MnMo2B2 (space group P4/mbm) was studied in DFT (r2SCAN), where its shear modulus equals 191 GPa and its Young's modulus equals 467 GPa.

Within r2SCAN with independent particles and HSE06's gap, monoclinic wolframite scandium niobate is found to have a Abbe number of 30.9, a spread of the onset of absorption between polarisations of 0.14 eV, an electronic permittivity by independent particles of 4.65, a limiting solar efficiency of a film 500 nm thick of 0.0 % and an absorption coefficient at 589 nm of 0.00 per μm.

Within Boltzmann equation in r2SCAN, β-dicalcium silicate (temperature: 300) is found to have a mean lattice thermal conductivity in r2SCAN at 300 K of 2.88 W/(m K), a lattice thermal conductivity in its worst direction at 300 K by the Boltzmann equation in r2SCAN of 2.58 W/(m K), a ratio of the best direction's lattice thermal conductivity to the worst's at 300 K by the Boltzmann equation in r2SCAN of 1.31, a mean width of the phonons, as a share of their frequency, at 300 K by the Boltzmann equation in r2SCAN of 2.69 % and a share of the lattice thermal conductivity that is tunnelling between modes at 300 K by the Boltzmann equation in r2SCAN of 23.61 %.

Cd5Ag (space group Cm) was studied in DFT (r2SCAN), where its net magnetic moment equals 0.0 μB/atom.

an Al3MgCa(112) slab (space group I-4m2) was studied in DFT (r2SCAN), where its surface energy equals 0.9 J/m2.

Within DFT (r2SCAN), Sc4S3 (space group Cmmm) is found to have a ratio of the second-greatest to the greatest of the three principal plasma energies of 0.85, a share of sunlight that a flat surface absorbs of 41 %, a transmittance of daylight through a film 200 nm thick of 0.00 %, a plasmonic quality −ε1/ε2 at 555 nm of 0.65, a reflectance at 555 nm of 58 % and a contrast of the reflectance between polarisations at 555 nm of 5 points.

Within PBEsol, with HSE06's band energies, AgPN2 (space group I-42d) is found to have an acoustic phonons' share of the holes' resistance, to the nearest 5% of 5 %, a momentum relaxation time of holes of 38 fs, a hole mobility along c, where the crystal is tetragonal, trigonal or hexagonal of 54 cm²/(V s), a hole mobility from full matrix elements, along the best axis of 54 cm²/(V s), a size of the Seebeck coefficient with 10¹⁸ holes per cm³, by that model of 530 μV/K and a holes' density-of-states mass on HSE06's bands of 2.14 mₑ.

Within Boltzmann equation in r2SCAN, K2SiN2 (space group Ibam) is found to have a share of the lattice thermal conductivity that is tunnelling between modes at 300 K by the Boltzmann equation in r2SCAN of 4.33 %, a ratio of the best direction's lattice thermal conductivity to the worst's at 300 K by the Boltzmann equation in r2SCAN of 15.06, a lattice thermal conductivity in its worst direction at 300 K by the Boltzmann equation in r2SCAN of 1.21 W/(m K), a mean width of the phonons, as a share of their frequency, at 300 K by the Boltzmann equation in r2SCAN of 3.23 % and a mean lattice thermal conductivity in r2SCAN at 300 K of 6.98 W/(m K).

Within r2SCAN+D4, from the Fermi surface, beta-Bi2Rh is found to have a mean plasma frequency of 1.86 eV.

Within the Boltzmann equation for a metal (r2SCAN, scaled by Ziman's formula, with PBEsol's spin-orbit correction), Sn4SbTe3 (space group R-3m) (spin-orbit: if heavy) is found to have a phonon-limited resistivity at 77 K by Ziman's formula in r2SCAN, with any correction for spin-orbit coupling of 13.61 μΩ cm.

Within r2SCAN, with independent particles, Zr8C4N3 (space group C2/m) is found to have a film's extinction coefficient k at 365 nm of 1.61 and a film's refractive index n at 365 nm of 2.46.

Nb2VC2 (space group C2/m) was studied in DFT (r2SCAN), where its resistivity at 300 K of a square wire 8 nm wide in r2SCAN, with any correction for spin-orbit coupling equals 37.9 μΩ cm, its Drude lifetime of the electrons at 300 K in r2SCAN, with any correction for spin-orbit coupling equals 12.6 fs, its phonon-limited resistivity at 77 K by Ziman's formula in r2SCAN, with any correction for spin-orbit coupling equals 2.40 μΩ cm, its plasma energy in r2SCAN, with any correction for spin-orbit coupling equals 3.84 eV, its rise of the phonon-limited resistivity with temperature at 300 K in r2SCAN, with any correction for spin-orbit coupling equals 0.435 % per K and its ratio of the highest to the lowest resistivity by direction in r2SCAN, with any correction for spin-orbit coupling equals 1.54.

Within DFT-PBEsol, La3Ni2B2N3 (space group I4/mmm) is found to have a logarithmic mean energy of the phonons that couple of 27.4 meV, a London penetration depth without defects of 56 nm, a coherence length without defects of 462 nm, a spread of the superconducting gap over the Fermi surface of 90 % and a product of λ and the phonons' mean square energy of 647 meV².

Within DFT (r2SCAN), GaInTe (space group P3m1) is found to have a bulk modulus of 30 GPa.

TiHf3O8 (space group P-1) was studied in hybrid DFT (HSE06), where its theoretical least direct gap equals 4.66 eV and its theoretical band gap with spin-orbit coupling equals 4.59 eV.

Within r2SCAN+rVV10, Tl2MnSnSe4 (space group I-42m) is found to have a net magnetic moment of 0.0 μB/atom.

Ti5ZnN6 (space group C2/m) was studied in DFT (r2SCAN), where its bulk modulus equals 279 GPa.

gamma-In2Se3 (space group P61) was studied in r2SCAN+rVV10, where its formation energy equals -0.7 eV/atom. Experiment gives In2Se3 (SOL-A) a formation enthalpy of -78 kcal/mol (298 K).

wurtz-stannite FeCu2SiS4 was studied in hybrid DFT (HSE06), where its theoretical band gap equals 2.5 eV.

Within hybrid DFT (HSE06), SrCu2O3 (space group Cmmm) (temperature: 300) is found to have a share of the heat-carrying phonons' scattering that is by four-phonon collisions at 300 K by the Boltzmann equation in HSE06 of 7.8 % and a free path beyond which half of the heat is carried at 300 K by the Boltzmann equation in HSE06 of 14.2 nm.

Zr3Y4O12 (space group P-1) was studied in hybrid DFT (HSE06), where its lattice thermal conductivity along a at 300 K by the Boltzmann equation in HSE06 equals 2.99 W/(m K), its lattice thermal conductivity along b at 300 K by the Boltzmann equation in HSE06 equals 3.17 W/(m K), its lattice thermal conductivity along c at 300 K by the Boltzmann equation in HSE06 equals 2.85 W/(m K), its free path beyond which half of the heat is carried at 300 K by the Boltzmann equation in HSE06 equals 26.8 nm, its mean lattice thermal conductivity with one isotope of each element at 300 K by the Boltzmann equation in HSE06 equals 3.08 W/(m K) and its share of the heat-carrying phonons' scattering that is by four-phonon collisions at 300 K by the Boltzmann equation in HSE06 equals 15.2 %.

Within AMSET without the carriers' screening of phonons (r2SCAN's bands fitted to HSE06's, with spin-orbit coupling), In2Te2Se (space group Cc) is found to have a mobility of holes at 600 K by AMSET of 14 cm²/(V s), a peak power factor with holes at 600 K by AMSET of 6.6 μW/(cm K²), a Seebeck coefficient with 10¹⁹ holes per cm³ at 600 K by AMSET of 361 μV/K, a peak figure of merit with holes at 600 K for an assumed lattice of 0.30, a mobility of holes at 600 K by AMSET along the second-best axis of 14 cm²/(V s) and a rate at which polar phonons scatter holes in the pure crystal at 600 K of 179.7 per ps.

trinickel silicide (Ni3Si) (space group Pm-3m) was studied in DFT (r2SCAN), where its phonon-limited resistivity at 300 K along the best direction in r2SCAN, with any correction for spin-orbit coupling equals 36.35 μΩ cm.

MgPd4Pt (space group Cmmm) was studied in DFT (r2SCAN), where its density equals 11.86 g/cm³, its energy above competing phases equals 3 meV/atom, its cohesive energy equals 4.33 eV/atom and its states at Fermi level equals 1.06 per eV per atom.

Within r2SCAN+U, Fe7Li5O12 (space group C2) is found to have a volume of 9 Å³/atom.

Bi2PbS4 (space group Pnma) was studied in Boltzmann equation in r2SCAN+rVV10, where its mean width of the phonons, as a share of their frequency, at 300 K by the Boltzmann equation in r2SCAN equals 8.10 %.

Within r2SCAN+rVV10, ZnHf3O (space group Cmcm) is found to have a density of 12.79 g/cm³, an energy above competing phases of 32 meV/atom, a cohesive energy of 6.18 eV/atom and a states at Fermi level of 0.51 per eV per atom.

The (110) surface of MgHgTe2 (space group I-42d) was studied in DFT (r2SCAN), where its surface energy equals 0.2 J/m2.

Ga8O5(BO4)(BO3)3 (space group Cm) (temperature: 300, grain: 1) was studied in DFT (r2SCAN), where its lattice thermal conductivity in its best direction at 300 K by the Boltzmann equation in r2SCAN equals 7.18 W/(m K), its mean lattice thermal conductivity with one isotope of each element at 300 K by the Boltzmann equation in r2SCAN equals 5.33 W/(m K), its share of the heat-carrying phonons' scattering that is by four-phonon collisions at 300 K by the Boltzmann equation in r2SCAN equals 8.0 %, its free path beyond which half of the heat is carried at 300 K by the Boltzmann equation in r2SCAN equals 53.2 nm, its lattice thermal conductivity along a at 300 K by the Boltzmann equation in r2SCAN equals 4.73 W/(m K) and its lattice thermal conductivity along b at 300 K by the Boltzmann equation in r2SCAN equals 7.18 W/(m K).

Within r2SCAN+DMFT at 600 K with U = 5.8 eV, J = 1.1 eV and a fixed double counting, AlMn8NbHf2 (space group P3m1) (u: 5.8, j: 1.1, double counting: fixed, bands: r2scan, kelvin: 600, wavelength: 5000) is found to have a paramagnet's gap in DMFT's optics of 0.0 eV, a reflectance at 5000 nm by DMFT of 82 %, an absorption coefficient at 5000 nm by DMFT of 24.8 per μm, a weight of the conductivity under 0.5 eV by DMFT, as a share of the bands' of 76 %, a solar absorptance of a metal's flat surface by DMFT of 38.4 % and a daylight transmittance of a metal's 10 nm film by DMFT of 20 %.

Zn2TeSe (space group R3m) was studied in HSE06+D3, where its formation energy equals -0.7 eV/atom.

Within Slack's formula on r2SCAN's elastic constants, alpha-hafnium oxide phosphate is found to have a lattice thermal conductivity at 300 K by Slack's formula of 4.16 W/(m K).